First-principles data

At the optB88-vdW//r2SCAN+rVV10 level, dichlorobis(cyclopentadienyl)hafnium adsorbed on a full inhibitor layer of (dimethylamino)trimethylsilane (bound by SiMe3(NMe2) → SiC5H14N* + ½ H2; 1.9 per nm²) on bare Ru(0001) (1.57 nm² cell) (remark: not checked against measurements) shows an energy of molecular adsorption, with negative values meaning bound of -0.71 eV.
At the r2SCAN ΔSCF on r2SCAN+rVV10 geometries level, an N atom (bonded to 2 C and Si, and to Ru of the surface) of intact adsorbed SiMe3(NMe2) on bare, unpassivated (110) RuAl (at a coverage of 1.00/nm²) (remark: not checked against measurements) shows a N 1s core-level shift vs. N bound to 2 C and Si in gas-phase DMATMS after adding the work function of the adsorbate-free surface of 0.32 eV, a ΔBE_initial(N 1s) vs. N bonded to 2 C and Si in Me3SiNMe2(g), with Φ of the adsorbate-free surface added of 2.69 eV and a final-state contribution to the N 1s core-level shift relative to N bonded to 2 C and Si in gas-phase SiMe3(NMe2) (work function of the adsorbate-free surface added) of -2.37 eV.
According to r2SCAN-D4//ωB97X-D3(BJ), the gas-phase dissociative ionization e⁻ + Ga(OMe) → Ga⁺ + OCH3 + 2 e⁻ (remark: not checked against measurements) has a thermochemical onset at 0 K of 10.11 eV.
At the scalar-relativistic CCSD(T) level, the Ar–Nb pair (neutral atoms, isolated) (lowest-energy state found, with respect to the isolated atoms) (remark: not checked against measurements) shows an interatomic potential at 1.4 Å of 27.21 eV, an interatomic potential at 1.5 Å of 18.70 eV, an interatomic potential at 1.6 Å of 12.83 eV, an interatomic potential at 1.8 Å of 5.854 eV, an interatomic potential at 2 Å of 2.425 eV and an interatomic potential at 2.2 Å of 0.909 eV.
According to r²SCAN, V$_{N}$–O$_{N}$ in β-Si$_{3}$N$_{4}$ (No. 176) (lowest-energy configuration for each charge state) (remark: the pair may not be bound; not checked against measurements) has a ΔV$_{rel}$ (q = +2, E$_{F}$ = E$_{V}$) of -2.0 Å³, a relaxation volume (charge state +2, electron reservoir at the CBM) of 2.6 Å³, a biaxial strain coefficient of the formation energy ((001) plane, tensile strain positive) in charge state +2, Fermi energy at the valence-band maximum of -101 meV/%, a strain derivative of the defect formation energy for uniaxial stress along [100] (tensile strain positive), charge state +2, E$_{F}$ at the VBM, minimum over defect orientations of -99 meV/% and a strain coefficient of the formation energy (tension positive) for uniaxial loading along [100] with free lateral relaxation, most positive over orientations, charge +2, Fermi level at E$_{V}$ of 61 meV/%.
According to RPBE//r2SCAN+rVV10, the reaction In* + 3 F* + 3 Al(CH3)3(g) → In vacancy + In(CH3)3(g) + 3 AlF(CH3)2(g) at a top In atom (originally bonded to 3 O and 3 F) on fluorinated bixbyite In2O3(111), with 3.4 F per nm² (1.78 nm² cell) (remark: r2SCAN+rVV10 missed its lab check on which materials etch) has an overall reaction energy per atom removed of 0.33 eV.
According to DD-r2SCAN, V$_{Zr}$ in m-ZrO$_{2}$ (total magnetization (μB): 0 for q = -2, 1 for q = -3, metastable minimum for q = -3) (remark: one charge is never the lowest (negative U); from an extrapolated curve; such values missed their lab check) has a reorganisation energy λ for q = -2, starting at the q = -3 equilibrium geometry of 3.24 eV and a reorganisation energy λ for q = -3, starting at the q = -2 equilibrium geometry of 4.31 eV.
At the r²SCAN level, tin-doped tetragonal ZrO$_{2}$ (P42/nmc) with 3.12% of cation sites taken by Sn and 3.12% of O sites empty without charge compensation (stress-free, Zr$_{31}$SnO$_{62}$ SQS supercell, one configuration) (remark: the same calculation in r2SCAN+rVV10 missed its lab check) shows an average clamped static dielectric constant of 50.5, a lowest principal static κ at fixed strain of 19.6, an intermediate principal static dielectric constant at constant strain of 61.3 and a greatest principal value of the static relative permittivity tensor at zero strain change of 70.7.